Calculated properties

the product complex of the gas-phase silylation Ti(N(CH3)2)2Cl2 + Si2H6 → Ti(N(CH3)2)(SiH3)Cl2 + SiH3N(CH3)2 (singlet) was studied in r2SCAN-D4//ωB97X-D3(BJ) (remark: not checked against measurements), where its ΔH(298 K) relative to separated reactants equals 38.9 kJ/mol.
Within HISS + one-dimensional multiphonon theory with HSE06 coupling, a complex of a Ga-on-Zn substitution and an O vacancy (Ga_Zn–V_O) in wurtzite zinc oxide (net spin 0 μB at charge +3 and 1 μB at charge +2, in a metastable form at charge +3) (remark: one charge is never the lowest (negative U); the pair isn't bound at some charges; from an extrapolated curve; near or past the s-wave limit, so it only shows fast capture; such values missed their lab check badly, and real capture can be far faster) is found to have a direct multiphonon electron capture cross-section at 300 K, charge state +3 of 5.2e-12 cm².
A Ga atom (with a share of the trapped electrons; neighbours O at 1.93, 1.97, 2.05 and 2.09 Å; nearest metal Ga at 2.54 Å; 1.73 Å from the defect) at an O vacancy (charge 0; the missing O was bonded to 2 Ga; nearest metals Ga at 1.7 Å, Ga at 1.7 Å, Zn at 2.7 Å, Ga at 2.9 Å and Zn at 3.1 Å) in amorphous In-Ga-Zn oxide (In:Ga:Zn = 1:4:1) was studied in HSE06 ΔSCF on r2SCAN geometries (remark: not checked against measurements; a learned potential made the glass), where its ΔBE(Ga 2p) relative to the Ga mean in the defect-free film equals -0.45 eV.
An O atom (bonded to 1 In, 1 Ga and 1 Zn; 2.80 Å from the defect) at an O vacancy (charge +2; the missing O was bonded to 2 In and 2 Zn; nearest metals In at 2.3 Å, In at 2.6 Å, Zn at 2.7 Å, Zn at 3.0 Å and Zn at 3.1 Å) in amorphous InGaZnO_x (In/Ga/Zn molar ratio 2/1/3) was studied in HSE06 on r2SCAN geometries (remark: such values missed their lab check; a learned potential made the glass), where its ¹⁷O quadrupole coupling constant (C_Q) equals 5.64 MHz.
Within r2SCAN, a Ga atom (bonded to 5 O; 3.21 Å from the defect) at an O vacancy (charge 0; the missing O was bonded to 2 Ga and 1 Zn; nearest metals Zn at 1.6 Å, Ga at 1.7 Å, Ga at 1.7 Å, Ga at 3.2 Å and Ga at 3.7 Å) in gallium zinc oxide (amorphous, 5 Ga per 1 Zn) (remark: such values missed their lab check; a learned potential made the glass) is found to have a C_Q (e²qQ/h) of ⁷¹Ga of 8.8 MHz and an EFG asymmetry parameter η of 0.50.
Within optB86b-vdW, a bilayer of GaSe-type Ga2SeTe (Se-Ga-Ga-Te from the bottom) on ZrSe2 in AbC AbbA stacking (sites lettered from the bottom, anions in capitals, strained to a common lattice) (remark: not checked against measurements; rough, as the gap is nearly or fully closed) is found to have an electrostatic potential difference (vacuum above minus vacuum below) of 408.7 mV, a wavenumber of the rigid-layer shear mode of 16.4 cm^-1 and a wavenumber of the rigid-layer breathing mode of 28.0 cm^-1.
Cleavage through a sheet of Pt on Ru sites in the (0001) plane of Ru (P63/mmc) (3.95 Pt per nm² or 1 per 4 primitive cells of the plane, neutral cell, cut between atomic planes 2.13 Å apart) was studied in PBEsol on rescaled r2SCAN geometries (remark: the same calculation in r2SCAN missed its lab check), where its change in relaxed cleavage energy per platinum atom (energy of segregation from the crystal to the cleaved surface, negative means embrittlement) equals -0.80 eV and its relative shift of the relaxed separation work from the pure-crystal value equals -8.3 %.
The band of the bend of OH bonded to Si (mixed with the Si-O stretch of OH bonded to Si; motion of the slab's own bonds; one mode per cell) at the reacting site after the step O-H* + O-Ru(EtCp)* → (O)2Ru* + EtCpH (earlier: Ru(EtCp)(dmpd) binds at O-H and loses dmpd as Hdmpd; dmpd = 2,4-dimethylpentadienyl) on a-SiO2 terminated by OH at an areal density of 4.1 nm⁻² (1.5 nm² cell) was studied in rev-vdW-DF2 (remark: not checked against measurements; one small patch, and a learned potential made the glass; the product may have lower forms), where its out-of-plane IR intensity per cell equals 66 km/mol.
Within HSE06, a complex of a Hf-on-Ga substitution and a Mg-on-Ga substitution (Hf_Ga–Mg_Ga) in monoclinic gallium(III) oxide (charge +1, spin 1/2, on the Ga site with 6 O at a mean 2.00 Å and the Ga site with 6 O at a mean 2.00 Å, about C1 symmetry, nucleus: Mg with 6 O at 1.98 to 2.12 Å, part of the defect, 2.12 Å from the atom with the most spin) (remark: the isotropic part lacks core polarization) is found to have an A_iso(²⁵Mg) of 2.11 MHz and a b(²⁵Mg) = (A∥ − a)/2 of -0.29 MHz.
Randomly placed Al vacancies in cubic ruthenium aluminide (Pm-3m, No. 221) (11.8 per 100 lattice sites, or 24% of the Al sites, begun with parallel moments, atoms at rest, averaged over directions) was studied in LDA + Kubo-Greenwood on PBEsol geometries (remark: relaxed without spin), where its spin-up residual resistivity (spin parallel to the initial moments) equals 150 μΩ-cm and its ρ0↓ (↓ = spin antiparallel to the starting moments) equals 150 μΩ-cm.
ligand substitution in water (C6H4O2²⁻ + [Ti(H2O)6]³⁺ ⇌ [Ti(C6H4O2)(H2O)4]⁺ + 2 H2O) (ligand, in any protonation state: catecholate) was studied in r2SCAN-D4/SMD//B3LYP-D4 with 12 explicit outer waters (remark: the same calculation in ωB97M-V/SMD missed its lab check; the method's mean absolute error on like measurements is 2.9 log units), where its log10 of the complex formation constant at 25 °C equals 21.3.
Within r2SCAN, Ag segregated at the Σ9 (114)[1-10] symmetric tilt grain boundary in fcc Rh (substituting for Rh 3.4 Å from the boundary plane, one solute atom per 1.23 nm²) (remark: this method missed its lab check) is found to have a segregation energy relative to a substitutional site in bulk Rh (negative = favorable segregation) of -0.11 eV.
A Fe-on-Al substitution (Fe_Al) in zincblende aluminum arsenide (in its lowest form at each charge) was studied in HSE06 (remark: not checked against measurements), where its one third of the trace of the isotropic elastic dipole tensor, Tr(P)/3, in the 0 charge state (positive if the defect expands the lattice) equals 0.0 eV.
A C atom (bonded to 3 H and In, and to Hf of the surface) of intact adsorbed InMe3 on bare monoclinic HfO2(001) (coverage 0.95 per nm²) was studied in r2SCAN ΔSCF on r2SCAN+rVV10 geometries (remark: not checked against measurements; the surface is metastable, as it has a lower form), where its EB(C 1s) − EB(C 1s, C bonded to 3 H and In in gas-phase InMe3) equals -0.42 eV, its initial-state C 1s binding energy shift vs. C bonded to 3 H and In in gas-phase InMe3 equals 0.83 eV and its final-state contribution to the C 1s core-level shift vs. C bonded to 3 H and In in gas-phase InMe3 equals -1.25 eV.
An O atom (bonded to 3 Ga; 3.70 Å from the defect) at interstitial H (charge -1; as H on metal; nearest metals Ga at 1.5 Å, In at 2.2 Å, Ga at 2.7 Å, Ga at 3.1 Å and Ga at 3.2 Å) in indium gallium oxide (amorphous, 1 In per 5 Ga) was studied in LAK on r2SCAN geometries (remark: such values missed their lab check; a learned potential made the glass; usually not the lowest form at this charge), where its ¹⁷O quadrupole coupling constant (C_Q) equals 5.06 MHz.
Within HSE06, a complex of a Ge-on-Zr substitution and a Hf-on-Zr substitution (Ge_Zr–Hf_Zr) in monoclinic zirconium dioxide (charge +1, spin 1/2, about C1 symmetry, nucleus: Zr with 7 O at 2.03 to 2.22 Å, 2.22 Å from the atom with the most spin) (remark: the isotropic part is numerically unsure by about 3 MHz; the isotropic part lacks core polarization) is found to have a smallest-magnitude principal value of the ⁹¹Zr hyperfine tensor of 8.09 MHz, an intermediate-magnitude principal value of the ⁹¹Zr hyperfine tensor of 9.24 MHz and a ⁹¹Zr hyperfine interaction tensor eigenvalue of greatest magnitude of 10.2 MHz.
The recoil ejection of Cu from the surface of H-modified Cu(111) (1.5 H nm⁻² added to the bare surface) (kick along the outward normal to the Cu atom, which has 9 Cu-Cu and 1 Cu-H bonds to the surface and lies 0.96 Å below the highest atom, 0.66 nm² cell at 0 K, one trajectory after a recoil of 4.851 eV, the departing fragment being the kicked atoms with any ligands that hung on them, less any that have broken away) was studied in r2SCAN molecular dynamics, where its restoring force on the departing fragment at 13.99 fs equals 0.91 eV/Å, its restoring force on the departing fragment at 27.19 fs equals 1.30 eV/Å, its restoring force on the departing fragment at 42.59 fs equals 1.68 eV/Å, its restoring force on the departing fragment at 60.19 fs equals 1.84 eV/Å, its restoring force on the departing fragment at 82.19 fs equals 1.58 eV/Å and its restoring force on the departing fragment at 108.59 fs equals 0.99 eV/Å.
The reaction HBr(g) → HBr(surface, split or whole) on initially bare 4H-SiC(11-20) after adsorption of 7.5 HBr per nm² (1.07 nm² cell) was studied in rev-vdW-DF2//r2SCAN+rVV10 (remark: r2SCAN+rVV10 missed its lab check on metals), where its mean reaction energy between zero coverage and this coverage equals -3.12 eV and its avg. reaction energy, initial coverage 3.7 nm⁻², final coverage as stated equals -2.89 eV.
Within ωB97M-V//ωB97X-D3(BJ), the gas-phase ligand exchange RhCl(CO)2 + GeH4 → RhH(CO)2 + GeH3Cl (remark: not checked against measurements) is found to have a 298 K reaction enthalpy of 15.0 kJ/mol, a free enthalpy of reaction ΔrG at 100 °C and 1 bar of 6.3 kJ/mol, a free enthalpy of reaction ΔrG at 200 °C and 1 bar of 3.7 kJ/mol, a free enthalpy of reaction ΔrG at 300 °C and 1 bar of 1.0 kJ/mol and a free enthalpy of reaction ΔrG at 400 °C and 1 bar of -1.7 kJ/mol.
the transition state of the gas-phase abstraction Zn(C2H5)2 + NH2 → Zn(C2H4)(C2H5) + NH3 (doublet path) was studied in ωB97X-D3(BJ), where its imaginary frequency magnitude equals 1358 cm^-1, its additional inter-reactant Zn–N bond distance equals 1.98 Å, its Mayer bond order (MBO) of the additional Zn–N bond linking the reactants equals 0.64, its Σq_Hirshfeld (atoms of reactant 1) equals 0.11 e and its Nα − Nβ on the first reactant fragment equals 0.87.
an H interstitial near the SiO2/GaN(1-100) interface (0.1 Å into the amorphous SiO2 from interface 1, bonded to 1 O at charge +1, bonded to 1 Si at charge -1) was studied in HSE06 (remark: one site in one model; the H stays a proton, with its electrons on the stack's own atoms; this method missed its lab check), where its isotropic 29Si hyperfine splitting constant of the atom bearing the most spin density, in the 0 charge state equals -882.5 MHz.
Within optB86b-vdW, a bilayer of PtSSe (S-Pt-Se from the bottom) on PtSSe (Se-Pt-S from the bottom) midway between AcB CbA and AcB AcB stacking (sites lettered from the bottom, anions in capitals) (remark: not checked against measurements; sensitive to the choice of valence shells) is found to have an energy relative to AcB CbA stacking of -0.13 meV per unit cell and an interlayer distance between facing atomic planes of 2.893 Å.
The band of the bend of CH bonded to two C and two Mo (the 7th highest in wavenumber of 7 such; 3 modes per cell) at the reacting site before the step C5H5* + H* → CpH (earlier: CpH dissociates at a bond to H) on bare Mo(110) (1.1 nm² cell) was studied in r2SCAN+rVV10 (remark: such values missed their lab check in r2SCAN+rVV10), where its harmonic wavenumber of the lowest mode in the band equals 754 cm^-1 and its max. harmonic freq. in the band equals 790 cm^-1.
A Mo atom (in C12H31MoN4; bonded to 4 N, and to O of the surface) of reacted Mo(NtBu)2(NMe2)2 (turned into C12H31MoN4 (with H from the slab, on O)) on OH- and H-passivated Si(100)-2×1 (one of each per dimer, OH lining one side of the row and H the other) (coverage 0.42 per nm²) was studied in PBEsol ΔSCF on r2SCAN+rVV10 geometries (remark: not checked against measurements; the surface is metastable, as it has a lower form; other products may be lower; less sure, as electrons probably drifted into a level that the hole pulls down; less sure for a transition metal in a compound), where its core-level Mo 3d5/2 binding-energy shift (relative to Mo bonded to 4 N in gaseous Mo(NtBu)2(NMe2)2) equals -0.17 eV.
polar orthorhombic (Pca21) HfO2 with Ca on 6.25% of the cation sites and compensating vacancies on 3.12% of the O sites (clamped to the polar phase's (111) plane at -2% biaxial strain, in its own lowest orientation, one quasi-random Hf30Ca2O62 cell) was studied in r2SCAN+rVV10, where its effective coordination number of calcium equals 5.9, its average bond length lav of Ca equals 2.286 Å, its effective coordination number of hafnium equals 6.6, its average bond length lav of Hf equals 2.111 Å, its effective coordination number of oxygen equals 3.4 and its average bond length lav of O equals 2.115 Å.
Within ωB97X-D3(BJ), the reactant-side complex (gas-phase protolysis, Ta(CH3)3Cl2 + HBr → Ta(CH3)3BrCl + HCl) (singlet) is found to have a ΔS with respect to the free reactants at 298 K and 1 bar of -110.7 J/(mol K) and a Σq_Hirshfeld (atoms of reactant 1) of -0.01 e.
an Al vacancy near the interface of pseudomorphic Al0.25Ga0.75N on GaN(0001) (4.2 Å into the Al0.25Ga0.75N from interface 1, the Ga face, (0001), of GaN against Al0.25Ga0.75N, at a site bonded to 4 N) was studied in TASK (remark: one site in one model; the same calculation in HSE06 missed its lab check), where its Fermi level position above the GaN VBM where the stable charge state changes between 0 and -1 equals 0.95 eV, its Fermi level position above the GaN VBM where the stable charge state changes between -1 and -2 equals 1.34 eV and its Fermi level position above the GaN VBM where the stable charge state changes between -2 and -3 equals 1.69 eV.
Within r2SCAN, W on Hf's site next to interstitial H in HfZrO4 (Pc) (net spin 2 μB at charge +1 and 1 μB at charge 0, in a metastable form at charge 0) (remark: such values missed their lab check) is found to have a Franck–Condon shift dFC in charge state +1, from the geometry of charge state 0 of 1.06 eV, an electron–phonon coupling strength (Huang–Rhys factor) in charge state +1, from the geometry of charge state 0 of 30, an effective vibrational quantum ħΩ at charge +1 along the generalized coordinate Q between charge states +1 and 0 of 30 meV and an effective vibrational quantum ħΩ at charge 0 along the generalized coordinate Q between charge states +1 and 0 of 23 meV.
Within PBEsol, polar orthorhombic (Pca21) ZrO2 with La on 6.25% of the cation sites and compensating vacancies on 1.56% of the O sites ((001) film at +2% biaxial strain, one quasi-random Zr30La2O63 cell, uniform polarization reversal with oxygen crossing the cation planes, through Pbcm) (remark: the same calculation in r2SCAN+rVV10 missed its lab check; real films switch at far lower fields) is found to have a forward-switching intrinsic Ec, from the steepest gradient of the energy–polarization path of 14.1 MV/cm and an Ec (intrinsic, max. path slope, backward) of 14.0 MV/cm.
Within HSE06, a Zn-on-Y substitution (Zn_Y) in cubic yttria (Ia-3, No. 206) (charge -2, spin 1/2, on the Y site with 6 O at a mean 2.28 Å, about C1 symmetry, nucleus: Zn with 3 O at 2.00 to 2.07 Å, part of the defect and with the most spin) (remark: this charge is never the stable one; the isotropic part lacks core polarization) is found to have a ⁶⁷Zn principal hyperfine coupling constant (smallest in magnitude) of 291 MHz, an intermediate-magnitude principal value of the ⁶⁷Zn hyperfine tensor of 295 MHz and a largest-magnitude principal value of the ⁶⁷Zn hyperfine tensor of 329 MHz.
gaseous Ni(CO)3(thf) (name: tricarbonyl(tetrahydrofuran)nickel) was studied in binary-encounter-Bethe (BEB) theory on G0W0 levels//ωB97X-D3(BJ) (remark: not checked against measurements), where its maximum of the total ionization cross section σ_ion(E) for electron collisions equals 25.9 Å² and its E(σ_max) for electron-impact ionization equals 91 eV.
The reaction Si-O + H2S → Si-SH + H-O of one molecule with one Si-O bond in borophosphosilicate glass (BPSG) with 3 B and 2 P atoms per 14 Si atoms (Si28B6P4O75 cell) (at one 1.61 Å bond picked as typical, with the attacked Si bonded to 4 O, and the leaving O to 2 Si at an angle of 150° to the bond) was studied in rev-vdW-DF2 on r2SCAN+rVV10 geometries (remark: the same calculation in r2SCAN+rVV10 missed its lab check on reaction energies; the glass is a bond-switching model), where its reaction energy ΔE referenced to the isolated molecule and the bare glass, negative if favorable equals 1.36 eV.